Relaxed structures from a DFT study of Sc on Al's site at the threading edge (a-type) dislocation in AlN (P63mc)

They can include metastable forms and reference structures, such as a clean host or a free molecule. Learned potentials proposed many of the starting structures, and made any amorphous part.

The defect in the dipole's cell (Al339N340Sc), relaxed in r2SCAN:
680
Lattice="26.4386 0 -0.0002 1.6211 26.9622 -0.0001 0 0 9.9566" pbc="T T T"
Al 18.092 19.344 -0.001
Al 20.224 21.941 0.008
N 8.981 9.061 1.822
N 22.19 16.215 1.842
N 20.88 19.067 1.824
N 23.504 19.054 1.831
N 18.918 0.202 1.9
N 22.187 0.174 1.899
N 25.489 0.273 1.898
N 2.373 0.428 1.897
N 15.613 0.354 1.9
N 12.292 0.546 1.901
N 5.697 0.592 1.899
N 8.994 0.654 1.901
N 20.568 2.83 1.895
N 23.807 2.844 1.895
N 0.643 2.945 1.896
N 17.323 2.903 1.897
N 3.959 3.107 1.898
N 14.029 3.065 1.899
N 7.322 3.305 1.902
N 10.677 3.284 1.902
N 19.006 5.521 1.893
N 22.188 5.486 1.891
N 25.38 5.531 1.893
N 15.802 5.635 1.898
N 2.168 5.656 1.898
N 12.525 5.845 1.906
N 5.464 5.872 1.906
N 8.984 6.246 1.932
N 20.658 8.188 1.883
N 23.725 8.189 1.883
N 17.613 8.283 1.884
N 26.778 8.287 1.883
N 3.335 8.477 1.88
N 14.625 8.463 1.881
N 11.751 8.739 1.858
N 6.206 8.764 1.856
N 22.191 10.882 1.873
N 25.177 10.948 1.874
N 19.208 10.951 1.875
N 1.682 11.139 1.877
N 16.269 11.139 1.879
N 4.585 11.386 1.871
N 13.368 11.375 1.873
N 7.484 11.627 1.858
N 10.477 11.621 1.859
N 20.714 13.602 1.864
N 23.667 13.595 1.863
N 17.803 13.812 1.875
N 26.582 13.8 1.872
N 3.052 14.041 1.876
N 14.896 14.043 1.878
N 5.982 14.246 1.871
N 11.972 14.244 1.872
N 8.979 14.315 1.87
N 25.061 16.438 1.863
N 19.321 16.46 1.869
N 1.515 16.702 1.876
N 16.428 16.716 1.879
N 4.462 16.891 1.876
N 13.485 16.897 1.878
N 7.465 16.989 1.877
N 10.488 16.991 1.877
N 18.059 19.375 1.88
N 26.315 19.351 1.874
N 2.847 19.522 1.879
N 15.09 19.543 1.883
N 5.895 19.635 1.882
N 12.051 19.647 1.883
N 8.975 19.679 1.883
N 20.241 21.904 1.871
N 24.094 21.881 1.869
N 16.988 22.098 1.9
N 27.361 22.056 1.896
N 4.168 22.214 1.892
N 7.378 22.308 1.891
N 10.57 22.322 1.891
N 13.764 22.251 1.894
N 22.168 24.443 1.907
N 18.815 24.614 1.904
N 25.523 24.567 1.902
N 2.412 24.726 1.896
N 15.5 24.801 1.899
N 5.71 24.879 1.895
N 12.226 24.934 1.897
N 8.975 24.961 1.896
Sc 22.186 20.766 2.272
Al 22.189 17.948 2.446
Al 25.776 21.095 2.449
Al 18.934 2.012 2.475
Al 22.187 1.983 2.474
Al 25.464 2.069 2.476
Al 2.331 2.221 2.476
Al 15.647 2.157 2.476
Al 5.668 2.397 2.476
Al 12.322 2.355 2.477
Al 8.996 2.471 2.476
Al 20.589 4.629 2.477
Al 23.792 4.641 2.477
Al 0.58 4.737 2.478
Al 17.381 4.703 2.478
Al 3.854 4.896 2.48
Al 14.127 4.86 2.48
Al 7.222 5.101 2.498
Al 10.784 5.076 2.502
Al 19.105 7.317 2.48
Al 22.191 7.281 2.479
Al 25.283 7.326 2.48
Al 1.91 7.447 2.483
Al 16.05 7.43 2.483
Al 4.903 7.637 2.484
Al 13.06 7.616 2.485
Al 7.719 7.941 2.493
Al 10.229 7.92 2.49
Al 20.681 9.978 2.478
Al 23.702 9.979 2.478
Al 17.684 10.078 2.48
Al 26.705 10.081 2.479
Al 3.217 10.275 2.478
Al 14.738 10.264 2.478
Al 6.115 10.537 2.474
Al 11.839 10.519 2.474
Al 8.979 10.761 2.473
Al 19.207 12.734 2.476
Al 22.19 12.659 2.474
Al 25.176 12.729 2.475
Al 1.667 12.934 2.475
Al 16.282 12.937 2.477
Al 4.578 13.174 2.475
Al 13.373 13.166 2.476
Al 7.496 13.378 2.478
Al 10.459 13.373 2.478
Al 20.698 15.364 2.471
Al 23.679 15.357 2.47
Al 17.804 15.603 2.476
Al 26.58 15.588 2.473
Al 3.044 15.834 2.475
Al 14.903 15.838 2.477
Al 5.987 16.021 2.477
Al 11.963 16.02 2.478
Al 8.976 16.086 2.478
Al 19.4 18.246 2.468
Al 24.98 18.22 2.462
Al 1.415 18.496 2.474
Al 16.521 18.513 2.478
Al 4.401 18.675 2.475
Al 13.542 18.683 2.478
Al 7.445 18.77 2.476
Al 10.505 18.772 2.477
Al 18.561 21.124 2.462
Al 2.595 21.295 2.468
Al 15.326 21.32 2.472
Al 5.798 21.417 2.472
Al 12.144 21.431 2.474
Al 8.976 21.463 2.474
Al 23.896 23.649 2.46
Al 20.439 23.677 2.466
Al 27.23 23.839 2.469
Al 17.109 23.889 2.472
Al 4.096 24 2.472
Al 13.83 24.042 2.474
Al 7.359 24.098 2.473
Al 10.592 24.114 2.474
Al 22.17 26.28 2.47
Al 18.856 26.415 2.476
Al 25.481 26.363 2.474
Al 2.365 26.517 2.474
Al 15.537 26.601 2.475
Al 5.686 26.674 2.474
Al 12.243 26.737 2.474
Al 8.976 26.762 2.474
N 7.689 7.847 4.344
N 10.262 7.832 4.344
N 8.978 10.73 4.33
N 20.689 15.341 4.347
N 23.686 15.333 4.344
N 22.185 17.908 4.31
N 24.97 18.196 4.343
N 18.932 2.031 4.386
N 22.189 2.002 4.385
N 25.463 2.091 4.385
N 2.332 2.249 4.386
N 15.646 2.177 4.389
N 5.672 2.424 4.391
N 12.317 2.379 4.392
N 8.995 2.493 4.392
N 20.591 4.641 4.381
N 17.384 4.715 4.383
N 23.791 4.655 4.38
N 0.576 4.754 4.382
N 3.849 4.917 4.387
N 14.131 4.877 4.388
N 7.234 5.13 4.395
N 10.765 5.11 4.394
N 19.109 7.314 4.372
N 22.191 7.282 4.372
N 25.278 7.326 4.371
N 1.895 7.439 4.37
N 16.064 7.419 4.371
N 4.87 7.611 4.364
N 13.092 7.589 4.365
N 20.678 9.969 4.366
N 23.704 9.97 4.365
N 17.678 10.062 4.367
N 26.71 10.067 4.366
N 14.733 10.243 4.367
N 3.222 10.254 4.366
N 6.119 10.508 4.355
N 11.835 10.489 4.357
N 22.189 12.644 4.358
N 19.194 12.716 4.361
N 25.187 12.711 4.36
N 1.682 12.914 4.365
N 16.269 12.916 4.367
N 13.36 13.144 4.365
N 4.591 13.152 4.363
N 7.503 13.358 4.353
N 10.451 13.353 4.354
N 17.798 15.586 4.364
N 26.588 15.57 4.36
N 3.053 15.816 4.366
N 14.895 15.819 4.368
N 5.994 16.007 4.364
N 11.956 16.006 4.365
N 8.977 16.075 4.363
N 19.417 18.232 4.353
N 1.405 18.481 4.366
N 16.535 18.497 4.371
N 4.397 18.669 4.371
N 13.548 18.675 4.374
N 7.445 18.768 4.372
N 10.506 18.769 4.372
N 18.614 21.126 4.404
N 25.726 21.093 4.4
N 2.576 21.305 4.386
N 15.347 21.327 4.389
N 5.793 21.428 4.381
N 12.152 21.439 4.382
N 8.977 21.473 4.38
N 20.472 23.682 4.394
N 23.855 23.658 4.391
N 17.117 23.907 4.39
N 27.221 23.862 4.386
N 4.094 24.023 4.385
N 7.36 24.118 4.384
N 10.594 24.131 4.384
N 13.834 24.06 4.387
N 22.168 26.306 4.389
N 18.859 26.429 4.392
N 25.475 26.379 4.39
N 2.365 26.545 4.387
N 15.535 26.625 4.39
N 5.688 26.702 4.387
N 8.978 26.785 4.387
N 12.242 26.759 4.388
N 22.181 20.738 4.536
Al 5.449 5.88 4.94
Al 12.537 5.851 4.941
Al 8.979 6.303 4.862
Al 8.98 9.002 4.943
Al 18.915 0.228 4.963
Al 22.19 0.201 4.963
Al 25.489 0.296 4.964
Al 15.611 0.376 4.964
Al 2.374 0.457 4.963
Al 5.698 0.617 4.962
Al 12.289 0.569 4.962
Al 8.993 0.674 4.961
Al 20.569 2.849 4.963
Al 17.322 2.925 4.962
Al 23.809 2.865 4.962
Al 0.643 2.968 4.962
Al 3.958 3.133 4.96
Al 14.029 3.088 4.96
Al 7.322 3.33 4.954
Al 10.675 3.31 4.954
Al 19.011 5.531 4.962
Al 22.189 5.497 4.962
Al 25.376 5.544 4.961
Al 15.812 5.644 4.958
Al 2.157 5.668 4.957
Al 20.659 8.187 4.965
Al 23.724 8.189 4.965
Al 17.616 8.276 4.966
Al 26.775 8.282 4.965
Al 14.631 8.447 4.966
Al 3.328 8.462 4.965
Al 6.21 8.727 4.956
Al 11.748 8.703 4.957
Al 19.202 10.939 4.967
Al 22.191 10.873 4.966
Al 25.183 10.937 4.966
Al 1.691 11.121 4.965
Al 16.26 11.121 4.966
Al 4.597 11.363 4.963
Al 13.356 11.351 4.964
Al 7.494 11.598 4.962
Al 10.465 11.591 4.962
Al 20.708 13.587 4.966
Al 23.673 13.581 4.965
Al 17.793 13.794 4.965
Al 26.594 13.782 4.964
Al 3.066 14.02 4.964
Al 14.882 14.02 4.966
Al 5.995 14.226 4.965
Al 11.958 14.223 4.966
Al 8.978 14.299 4.964
Al 22.19 16.201 4.955
Al 19.328 16.445 4.963
Al 25.058 16.42 4.96
Al 1.518 16.682 4.965
Al 16.425 16.695 4.968
Al 4.467 16.876 4.968
Al 13.48 16.88 4.97
Al 7.466 16.979 4.967
Al 10.485 16.98 4.968
Al 20.943 19.049 4.997
Al 23.456 19.016 4.984
Al 18.098 19.348 4.974
Al 26.276 19.323 4.969
Al 2.828 19.512 4.971
Al 15.109 19.531 4.973
Al 5.889 19.633 4.969
Al 12.057 19.643 4.97
Al 8.975 19.678 4.969
Al 20.358 21.895 5.027
Al 23.965 21.865 5.008
Al 17.015 22.111 4.973
Al 27.331 22.071 4.968
Al 4.158 22.229 4.967
Al 7.376 22.321 4.966
Al 10.572 22.333 4.967
Al 13.773 22.262 4.968
Al 22.168 24.488 4.962
Al 18.823 24.62 4.968
Al 25.511 24.572 4.965
Al 2.408 24.75 4.965
Al 15.501 24.82 4.966
Al 5.71 24.902 4.965
Al 8.976 24.98 4.964
Al 12.226 24.952 4.965
N 11.751 8.739 6.837
N 6.205 8.763 6.834
N 8.981 9.061 6.8
N 4.585 11.386 6.85
N 7.484 11.627 6.836
N 10.477 11.621 6.837
N 20.716 13.606 6.842
N 23.666 13.598 6.841
N 5.982 14.246 6.849
N 8.979 14.315 6.848
N 22.191 16.223 6.812
N 25.054 16.447 6.841
N 19.332 16.473 6.845
N 23.49 19.101 6.835
N 26.31 19.347 6.847
N 18.918 0.204 6.878
N 22.187 0.175 6.877
N 15.615 0.35 6.879
N 25.485 0.266 6.876
N 2.371 0.426 6.876
N 12.293 0.545 6.879
N 5.697 0.592 6.877
N 8.994 0.654 6.879
N 20.568 2.83 6.873
N 23.807 2.844 6.873
N 0.642 2.942 6.875
N 17.323 2.904 6.876
N 3.959 3.106 6.876
N 14.03 3.064 6.878
N 7.322 3.305 6.88
N 10.677 3.283 6.88
N 19.006 5.521 6.871
N 22.188 5.486 6.869
N 25.38 5.531 6.871
N 15.802 5.635 6.876
N 2.167 5.656 6.876
N 12.526 5.845 6.884
N 5.464 5.872 6.884
N 8.984 6.246 6.91
N 20.658 8.189 6.861
N 23.725 8.19 6.861
N 17.613 8.283 6.862
N 26.778 8.287 6.861
N 3.335 8.477 6.858
N 14.625 8.464 6.86
N 22.191 10.883 6.852
N 25.176 10.949 6.852
N 19.209 10.953 6.854
N 1.681 11.14 6.855
N 16.27 11.141 6.857
N 13.368 11.376 6.851
N 17.806 13.816 6.854
N 26.58 13.803 6.851
N 3.051 14.041 6.854
N 14.897 14.044 6.856
N 11.972 14.244 6.85
N 1.513 16.702 6.854
N 16.431 16.718 6.857
N 4.461 16.891 6.855
N 13.487 16.897 6.857
N 7.464 16.989 6.855
N 10.488 16.991 6.855
N 20.911 19.131 6.853
N 18.068 19.373 6.853
N 2.843 19.522 6.858
N 15.096 19.542 6.861
N 5.893 19.635 6.86
N 12.053 19.646 6.862
N 8.975 19.678 6.861
N 23.963 21.833 6.902
N 20.356 21.865 6.911
N 17.008 22.095 6.877
N 27.34 22.052 6.872
N 4.163 22.213 6.87
N 7.377 22.308 6.869
N 10.571 22.322 6.87
N 13.77 22.25 6.872
N 22.166 24.463 6.881
N 25.505 24.543 6.879
N 18.829 24.597 6.882
N 2.406 24.722 6.875
N 15.504 24.797 6.878
N 5.709 24.878 6.874
N 12.227 24.933 6.876
N 8.975 24.96 6.874
Al 22.247 20.641 7.345
Al 20.702 15.368 7.449
Al 23.676 15.359 7.448
Al 22.192 17.948 7.428
Al 24.973 18.228 7.443
Al 19.416 18.262 7.444
Al 18.595 21.117 7.423
Al 25.755 21.08 7.425
Al 2.588 21.294 7.444
Al 15.336 21.319 7.446
Al 5.796 21.417 7.45
Al 23.854 23.639 7.446
Al 20.47 23.664 7.443
Al 27.222 23.835 7.448
Al 17.118 23.885 7.449
Al 18.861 26.407 7.449
Al 25.474 26.351 7.45
Al 18.933 2.013 7.453
Al 22.188 1.983 7.453
Al 25.461 2.066 7.454
Al 2.33 2.22 7.454
Al 15.648 2.154 7.454
Al 5.668 2.397 7.454
Al 12.323 2.354 7.455
Al 8.996 2.47 7.454
Al 20.589 4.629 7.455
Al 23.792 4.641 7.455
Al 0.58 4.736 7.456
Al 17.38 4.703 7.456
Al 3.854 4.895 7.459
Al 14.127 4.859 7.459
Al 7.222 5.1 7.476
Al 10.784 5.076 7.48
Al 19.105 7.317 7.458
Al 22.191 7.282 7.457
Al 25.283 7.326 7.458
Al 1.909 7.447 7.461
Al 16.05 7.43 7.461
Al 4.902 7.637 7.463
Al 13.061 7.616 7.463
Al 7.718 7.941 7.471
Al 10.23 7.92 7.468
Al 20.681 9.979 7.456
Al 23.702 9.979 7.456
Al 17.684 10.079 7.458
Al 26.704 10.081 7.457
Al 3.216 10.275 7.456
Al 14.739 10.265 7.456
Al 6.114 10.537 7.453
Al 11.84 10.519 7.452
Al 8.979 10.761 7.451
Al 19.208 12.736 7.454
Al 22.19 12.66 7.452
Al 25.175 12.73 7.453
Al 1.666 12.936 7.454
Al 16.284 12.94 7.455
Al 4.577 13.174 7.453
Al 13.374 13.167 7.454
Al 7.496 13.378 7.456
Al 10.459 13.373 7.456
Al 17.811 15.61 7.453
Al 26.575 15.593 7.451
Al 3.042 15.835 7.454
Al 14.905 15.839 7.455
Al 5.987 16.021 7.456
Al 11.964 16.02 7.457
Al 8.977 16.086 7.456
Al 1.412 18.496 7.453
Al 16.529 18.514 7.456
Al 4.399 18.676 7.454
Al 13.545 18.684 7.456
Al 7.445 18.77 7.454
Al 10.506 18.772 7.455
Al 12.147 21.431 7.451
Al 8.976 21.463 7.452
Al 4.094 23.999 7.45
Al 13.833 24.041 7.452
Al 7.358 24.097 7.452
Al 10.593 24.113 7.452
Al 22.169 26.286 7.451
Al 2.363 26.514 7.452
Al 15.539 26.599 7.452
Al 5.685 26.673 7.452
Al 12.244 26.736 7.452
Al 8.976 26.761 7.452
N 25.278 7.325 9.35
N 1.895 7.439 9.348
N 16.064 7.419 9.349
N 4.87 7.611 9.342
N 13.091 7.589 9.343
N 7.689 7.847 9.322
N 10.262 7.832 9.323
N 20.678 9.968 9.344
N 23.704 9.969 9.344
N 17.677 10.062 9.345
N 26.711 10.066 9.344
N 14.733 10.243 9.346
N 3.222 10.254 9.344
N 6.119 10.508 9.333
N 11.835 10.489 9.335
N 8.978 10.73 9.309
N 22.189 12.643 9.336
N 19.193 12.714 9.339
N 25.188 12.71 9.337
N 1.682 12.914 9.343
N 16.268 12.916 9.344
N 13.36 13.144 9.343
N 4.591 13.152 9.341
N 7.503 13.358 9.332
N 10.451 13.353 9.332
N 20.687 15.337 9.325
N 23.688 15.328 9.323
N 17.796 15.584 9.34
N 26.589 15.569 9.337
N 3.053 15.815 9.344
N 14.894 15.818 9.346
N 5.994 16.007 9.342
N 11.956 16.005 9.343
N 8.976 16.075 9.341
N 22.191 17.882 9.278
N 19.402 18.224 9.321
N 24.979 18.193 9.316
N 1.408 18.48 9.346
N 4.398 18.669 9.349
N 7.445 18.768 9.35
N 18.932 2.032 9.365
N 22.189 2.002 9.364
N 25.464 2.092 9.363
N 2.333 2.249 9.364
N 15.645 2.18 9.366
N 5.672 2.424 9.369
N 12.317 2.38 9.37
N 8.995 2.494 9.37
N 20.591 4.641 9.359
N 17.384 4.716 9.361
N 23.791 4.655 9.359
N 0.576 4.754 9.36
N 3.849 4.917 9.365
N 14.131 4.878 9.366
N 7.234 5.13 9.373
N 10.765 5.11 9.373
N 19.109 7.314 9.35
N 22.191 7.282 9.35
N 16.53 18.497 9.35
N 13.545 18.675 9.351
N 10.506 18.769 9.35
N 22.292 20.686 9.44
N 18.579 21.122 9.361
N 25.755 21.088 9.358
N 2.581 21.305 9.362
N 15.339 21.327 9.364
N 5.794 21.428 9.359
N 12.15 21.439 9.36
N 8.976 21.473 9.358
N 20.459 23.704 9.368
N 23.858 23.669 9.366
N 17.114 23.909 9.369
N 27.222 23.862 9.365
N 4.095 24.024 9.363
N 7.36 24.118 9.362
N 10.594 24.131 9.362
N 13.832 24.061 9.365
N 22.167 26.305 9.372
N 18.855 26.438 9.366
N 25.477 26.381 9.365
N 2.366 26.545 9.364
N 15.534 26.627 9.368
N 5.689 26.702 9.365
N 8.978 26.785 9.366
N 12.242 26.759 9.367
Al 8.979 6.303 9.84
Al 18.915 0.229 9.941
Al 22.19 0.2 9.941
Al 25.49 0.298 9.941
Al 15.608 0.381 9.941
Al 2.374 0.457 9.941
Al 5.698 0.617 9.94
Al 12.288 0.57 9.94
Al 8.993 0.674 9.939
Al 20.569 2.85 9.941
Al 17.322 2.925 9.941
Al 23.809 2.865 9.941
Al 0.643 2.969 9.94
Al 3.958 3.133 9.938
Al 14.028 3.089 9.938
Al 7.322 3.33 9.932
Al 10.675 3.311 9.932
Al 19.011 5.531 9.94
Al 22.189 5.497 9.94
Al 25.376 5.543 9.939
Al 15.812 5.644 9.936
Al 2.157 5.668 9.935
Al 5.449 5.88 9.918
Al 12.537 5.852 9.919
Al 20.659 8.187 9.943
Al 23.724 8.188 9.943
Al 17.616 8.275 9.944
Al 26.775 8.282 9.943
Al 14.631 8.447 9.944
Al 3.328 8.462 9.943
Al 6.21 8.727 9.935
Al 11.748 8.703 9.935
Al 8.98 9.002 9.921
Al 19.201 10.938 9.945
Al 22.191 10.872 9.944
Al 25.184 10.935 9.944
Al 1.691 11.121 9.943
Al 16.26 11.12 9.944
Al 4.597 11.363 9.942
Al 13.356 11.351 9.942
Al 7.494 11.598 9.94
Al 10.465 11.591 9.94
Al 20.707 13.584 9.944
Al 23.674 13.578 9.944
Al 17.792 13.792 9.943
Al 26.594 13.782 9.941
Al 3.066 14.02 9.943
Al 14.882 14.02 9.944
Al 5.995 14.226 9.943
Al 11.958 14.223 9.944
Al 8.978 14.299 9.942
Al 22.191 16.189 9.941
Al 19.324 16.44 9.942
Al 25.059 16.419 9.94
Al 1.519 16.682 9.944
Al 16.424 16.694 9.946
Al 4.467 16.876 9.946
Al 13.48 16.88 9.947
Al 7.467 16.979 9.946
Al 10.485 16.98 9.946
Al 20.939 19.012 9.943
Al 23.457 19.011 9.942
Al 26.28 19.322 9.949
Al 2.831 19.513 9.948
Al 5.889 19.633 9.947
Al 12.056 19.643 9.948
Al 8.975 19.678 9.947
Al 24.023 21.864 9.936
Al 16.994 22.113 9.95
Al 27.342 22.07 9.945
Al 4.161 22.229 9.945
Al 7.376 22.321 9.944
Al 10.571 22.333 9.945
Al 13.769 22.262 9.946
Al 22.169 24.483 9.944
Al 18.811 24.639 9.946
Al 25.514 24.578 9.943
Al 2.41 24.751 9.943
Al 15.497 24.823 9.944
Al 5.711 24.903 9.943
Al 8.976 24.98 9.942
Al 12.225 24.953 9.943
Al 15.105 19.531 9.951
